Simulation summary

We ran r²SCAN on CdWN2 (P63/mmc) (on the lattice of ZnWN2) and found that its hole mass (harmonic mean over directions) is 0.757 m_e, its shear modulus (Hill average) is 175.5 GPa, its Young's modulus (Hill average) is 467.8 GPa, its elastic constant C11 is 693.7 GPa and its elastic constant C12 is 349.5 GPa. When Ba2SiO4 (barium orthosilicate) (P21/m) is calculated with LDA (remark: doubtful), the hole mass (harmonic mean over directions) is 4.243 m_e. We ran LDA on a two-dimensional crystal of SnO2 (stannic oxide) and found that its hole mass (harmonic mean over directions) is 3.397 m_e and its mean in-plane Young's modulus of the sheet is 130.2 N/m. When LiBaOH (P4/nmm) is calculated with r²SCAN (remark: doubtful), the hole mass (harmonic mean over directions) is 0.994 m_e. We ran r²SCAN on ZrGeO4 (zirconium germanate) (P4/nbm) (+2% biaxial strain in the (001) plane) (remark: doubtful) and found that its hole mass (harmonic mean over directions) is 1.089 m_e. When GaScO3 (R3m) is calculated with rev-vdW-DF2, the hole mass (harmonic mean over directions) is 0.620 m_e. We ran rev-vdW-DF2 on O1-NiO2 (P-3m1) (+1.12% shear strain between [11-20] and [1-100]) (remark: doubtful) and found that its hole mass (harmonic mean over directions) is 3.290 m_e. We ran LDA on K2PdSe2 (Cmc21) (on the lattice of K2PdS2) (remark: doubtful) and found that its hole mass (harmonic mean over directions) is 2.369 m_e. We ran GGA-PBEsol on CdHgZn3Se5 (Imm2) (+3% biaxial strain in the (001) plane, other dimensions held) (remark: doubtful: the gap is so narrow that the bands may be inverted) and found that its hole mass (harmonic mean over directions) is 0.090 m_e. We ran MS2 on Sc2LiAgTe4 (Ima2) and found that its hole mass (harmonic mean over directions) is 0.427 m_e. When Al2S3 (aluminium sulfide) (Cm) is calculated with GGA-PBEsol (remark: doubtful), the hole mass (harmonic mean over directions) is 1.080 m_e. When C5H12Cl2N2Pd (P212121) is calculated with r²SCAN (remark: doubtful), the hole mass (harmonic mean over directions) is 4.815 m_e. We ran GGA-PBEsol on HgZn4S3Se2 (Imm2) and found that its hole mass (harmonic mean over directions) is 0.259 m_e. When Ca3YNP2 (Immm) is calculated with r2SCAN+rVV10, the hole mass (harmonic mean over directions) is 0.305 m_e. When LiNb13O33 (C2/m) (+2.25% shear strain between [100] and [010]) is calculated with r²SCAN (remark: doubtful: the cells may differ in a second way, such as a distortion that only some of them made, so their differences needn't come from the stated change), the hole mass (harmonic mean over directions) is 7.726 m_e and the energy relative to the unstrained cell is 0.353 meV/atom. When TaNbI6Br2 (C2) (+0.75% uniaxial strain along [010]) is calculated with LDA (remark: doubtful: the gap is so narrow that the bands may be inverted), the hole mass (harmonic mean over directions) is 0.791 m_e. When CH7F5N6O2S (P-1) (at 1 GPa) is calculated with r2SCAN+D3(BJ) (remark: doubtful), the hole mass (harmonic mean over directions) is 8.617 m_e. When KInCl3 (R-3) is calculated with N12, the hole mass (harmonic mean over directions) is 1.608 m_e, the shear modulus (Hill average) is 4.67 GPa, the Young's modulus (Hill average) is 12.76 GPa, the elastic constant C11 is 24.51 GPa and the elastic constant C12 is 15.69 GPa. We ran r²SCAN on KAcCl4 (Imma) and found that its hole mass (harmonic mean over directions) is 1.605 m_e and its energy relative to the P4/mmm order is 13.26 meV/atom. When BaSrCa2Se8 (P422) (on the lattice of BaSrCa2Te8) is calculated with r²SCAN, the hole mass (harmonic mean over directions) is 0.579 m_e. We ran GGA-PBEsol on YCuP2Se6 (P-31c) and found that its hole mass (harmonic mean over directions) is 1.419 m_e. When rock-salt aluminum nitride is calculated with WC, the hole mass (harmonic mean over directions) is 0.585 m_e. When K2ZrF6 (potassium fluorozirconate) (P-62m) is calculated with PBEsol+U (remark: doubtful), the hole mass (harmonic mean over directions) is 7.599 m_e. When YZrSbO6 (P-31c) is calculated with LDA (remark: doubtful), the hole mass (harmonic mean over directions) is 1.855 m_e.